Computed values

We ran r²SCAN on In2Cu [Fm-3m] and found that its L* (CIELAB colour) is 91, its CIELAB a* (+ red, − green) is -5, its CIE b* is -3 and its chroma C* is 5.

We ran r²SCAN on Mg2Pt9In [P4/mmm] and found that its L* (CIELAB colour) is 86, its CIELAB a* (+ red, − green) is -6, its CIE b* is 3 and its chroma C* is 7.

When Pd3RhTi4 [P4/mmm] is calculated with r²SCAN, the L* (CIELAB colour) is 76, the CIELAB a* (+ red, − green) is 3, the CIE b* is 3 and the chroma C* is 5.

We ran r²SCAN on Al3Au2Y3 [P-62m] and found that its L* (CIELAB colour) is 81, its CIELAB a* (+ red, − green) is 1, its CIE b* is 10 and its chroma C* is 10.

We ran r²SCAN on Ga3Cu2Mg3 [Cmcm] and found that its L* (CIELAB colour) is 85, its CIELAB a* (+ red, − green) is 3, its CIE b* is -1 and its chroma C* is 3.

When Rh5Sc2P2 [P4/mmm] is calculated with r²SCAN, the L* (CIELAB colour) is 80, the CIELAB a* (+ red, − green) is 5, the CIE b* is 1 and the chroma C* is 5.

We ran r²SCAN on Pt15ZrMg4 [P4/mmm] and found that its L* (CIELAB colour) is 84, its CIELAB a* (+ red, − green) is -3, its CIE b* is 1 and its chroma C* is 3.

We ran r²SCAN on Ga4Pt3ScLa2 [P-4m2] and found that its L* (CIELAB colour) is 78, its CIELAB a* (+ red, − green) is 2, its CIE b* is 6 and its chroma C* is 6.

We ran r²SCAN on C15b Ni4MgGd and found that its L* (CIELAB colour) is 80, its CIELAB a* (+ red, − green) is 3, its CIE b* is 8 and its chroma C* is 9.

We ran r²SCAN on BaMg2Ge2 [I4/mmm] and found that its L* (CIELAB colour) is 75, its CIELAB a* (+ red, − green) is 1, its CIE b* is -1 and its chroma C* is 2.

We ran r²SCAN on RuMn5Ta6 [Immm] and found that its L* (CIELAB colour) is 81, its CIELAB a* (+ red, − green) is -1, its CIE b* is 0.00 and its chroma C* is 1.

We ran r²SCAN on Cu11As3 [Amm2] and found that its L* (CIELAB colour) is 82, its CIELAB a* (+ red, − green) is -1, its CIE b* is 3 and its chroma C* is 3.

When Ga2AuNi3 [P4/mmm] is calculated with r²SCAN, the L* (CIELAB colour) is 79, the CIELAB a* (+ red, − green) is 1, the CIE b* is 11 and the chroma C* is 11.

When Pd12Y4Si [Im-3m] is calculated with r²SCAN, the L* (CIELAB colour) is 78, the CIELAB a* (+ red, − green) is -1, the CIE b* is -2 and the chroma C* is 2.

We ran r²SCAN on BaPd2PtAs2 [I4/mmm] and found that its L* (CIELAB colour) is 66, its CIELAB a* (+ red, − green) is -3, its CIE b* is 1 and its chroma C* is 3.

We ran r²SCAN on NbTa4 [I4/m] and found that its L* (CIELAB colour) is 70, its CIELAB a* (+ red, − green) is 9, its CIE b* is -4 and its chroma C* is 10.